First-principles data

At the transition-state theory on rev-vdW-DF2//r2SCAN+rVV10 (no better than guessing on published processes) level, the initial uptake of HfCl4 after the inhibitor 3-hexyne (100 Pa; a layer with a one-molecule gap in each cell wherever it stays) on clean (111) surface of copper in comparison with amorphous SiO₂ bearing 4.1 OH per square nanometer (10 Pa precursor partial pressure) (remark: this method missed its lab check on sticking probabilities; first steps on ideal surfaces, not a film's selectivity; one patch of a glass that a learned potential made; the limits are for a further step that takes 1 s or no time; the slab has a lower form; this approach missed its lab check on selectivity) shows a lower bound on log10 of the ratio of uptake rates, Cu(111) to SiO₂, at 150 °C of -8.7, a lower bound on log10 of the ratio of uptake rates, Cu(111) to SiO₂, at 350 °C of -10.1, an upper limit of log10 of the uptake rate on Cu(111) over that on SiO₂ at 150 °C of 0.1 and an upper limit of log10 of the uptake rate on Cu(111) over that on SiO₂ at 350 °C of 0.9.